{"formula": "CdSn4Te5", "sg": "I4/m", "case": "(100) surface, 19.7 Å film", "xc": "MS1", "workfunction [eV]": 4.22}
{"formula": "Fe1 Nb8", "sg": "Fmmm, no. 69", "case": "(001) surface plane, 20.5 Å thick layer", "xc": "HSEsol", "workfunction [eV]": 4.82}
{"formula": "Ca2 Ir1 Sr1", "sg": "Cmcm, no. 63", "case": "(001) surface plane, 4.6 Å thick layer", "xc": "LDA", "workfunction [eV]": 1.70}
{"formula": "Co1 Rh1", "sg": "P4mm, no. 99", "case": "(110) surface plane, 5.5 Å thick layer", "xc": "r2SCAN", "remark": "doubtful", "workfunction [eV]": 4.71}
{"formula": "Au6 Ba2 Mg1 Si1", "sg": "R3̄m, no. 166", "case": "(112̄0) surface plane, 6.7 Å thick layer", "xc": "HSE06", "workfunction [eV]": 4.01}
{"formula": "LaTiSb2", "sg": "P4/nmm", "case": "(101) surface, 11.9 Å film", "xc": "r2SCAN", "workfunction [eV]": 4.06}
{"formula": "Ti2TaBi", "sg": "P4/mmm", "case": "(110) surface, 9.8 Å film", "xc": "HSE06", "workfunction [eV]": 4.25}
{"formula": "Pd1 Ta3", "sg": "Cmmm, no. 65", "case": "(100) surface plane, 8.6 Å thick layer", "xc": "r²SCAN+SOC", "workfunction [eV]": 4.00}